{"formula": "Sr2MgZn3Si4", "sg": "P-4m2, no. 115", "xc": "r2SCAN", "Sr 4d partial density of states at the Fermi level per eV per Sr atom": 0.13, "Zn 3d partial density of states at the Fermi level per eV per Zn atom": 0.013, "Si 3p partial density of states at the Fermi level per eV per Si atom": 0.35}
{"formula": "Y6Ru5Ag", "sg": "Immm, no. 71", "xc": "r2SCAN", "unscreened Drude plasma frequency ħω_p [eV]": 4.86, "first (lowest) plasmon energy [eV]": 11.14, "plasmonic quality factor −ε_1/ε_2 at 633 nm": 0.32, "fraction of incident sunlight absorbed by an opaque specimen [%]": 41, "visible transmittance T_vis at a film thickness of 10 nm [%]": 37, "width of the photon-energy range with hyperbolic dispersion [eV]": 0.00}
{"formula": "HoRu2SiC", "sg": "Cmcm, no. 63", "xc": "r2SCAN", "lightness in the CIE L*a*b* color space": 75, "colour parameter a*": -2, "color parameter b*": 3, "chroma (C*_ab)": 3}
{"formula": "HfTi2TaN4", "sg": "P2/m, no. 10", "xc": "r2SCAN", "V_zz at the Hf nucleus [×10²¹ V/m²]": 1.83, "Hf quadrupolar asymmetry parameter η_Q": 0.84, "magnitude of C_Q(Hf) [MHz]": 149, "highest nuclear quadrupole resonance frequency of hafnium [MHz]": 29.6, "V_zz at the Ta nucleus [×10²¹ V/m²]": 1.65, "Ta quadrupolar asymmetry parameter η_Q": 0.83}
{"formula": "Mg6Si2N", "sg": "Fm-3m, no. 225", "xc": "r2SCAN", "C11 [GPa]": 114, "C12 [GPa]": 45.7, "C44 [GPa]": 55.9}
{"formula": "CsYTe3O8", "sg": "R-3, no. 148", "xc": "r2SCAN shifted to the HSE06 gap", "refractive index extrapolated to infinite wavelength": 1.98, "high-frequency dielectric constant": 3.93, "n at 589 nm": 2.04, "long-wavelength birefringence": 0.018, "optical birefringence at 589 nm": 0.015, "V_d": 26}
{"formula": "CmPtP", "sg": "P-6m2, no. 187", "xc": "HSE06", "computed energy gap [eV]": 0.0}
{"formula": "RbAuNpTe3", "sg": "Cmcm, no. 63", "xc": "r2SCAN+rVV10", "nearest-neighbour Au–Te distance [Å]": 2.74, "nearest-neighbour Np–Te distance [Å]": 3.05, "nearest-neighbour Rb–Te distance [Å]": 3.66}
{"formula": "GdCuO2", "sg": "P63/mmc, no. 194", "xc": "r2SCAN shifted to the HSE06 gap", "energy at which direct absorption first reaches 1 per micrometre [eV]": 4.05, "computed offset of the absorption onset above the band gap [eV]": 0.12, "energy at which direct absorption first reaches 10 per micrometre [eV]": 4.10, "direct absorption coefficient at 589 nm [per μm]": 0.00, "maximum theoretical PV efficiency for a 0.5-micrometer-thick absorber (direct absorption only) [%]": 0.0}
{"formula": "LaPd5Si2", "sg": "Immm, no. 71", "xc": "r2SCAN", "interband imaginary permittivity ε″ at 0.5 eV": 70, "interband imaginary permittivity ε″ at 0.75 eV": 47, "interband imaginary permittivity ε″ at 1 eV": 40, "interband imaginary permittivity ε″ at 1.25 eV": 33, "interband imaginary permittivity ε″ at 1.5 eV": 23, "interband imaginary permittivity ε″ at 2 eV": 18}
{"formula": "BaZrZn4", "sg": "P6/mmm, no. 191", "xc": "r2SCAN", "lightness in the CIE L*a*b* color space": 78, "colour parameter a*": -2, "color parameter b*": 2, "chroma (C*_ab)": 3}
{"formula": "AuAs2", "sg": "C2/c, no. 15", "xc": "r2SCAN", "V_zz at the As nucleus [×10²¹ V/m²]": -7.99, "As quadrupolar asymmetry parameter η_Q": 0.68, "magnitude of C_Q(As) [MHz]": 60.1, "highest nuclear quadrupole resonance frequency of arsenic [MHz]": 32.3}